crystal  system  method  ionization potential [eV]
gallia  (100) thin film, film thickness ~12 Å  HSE06@PBE  8.39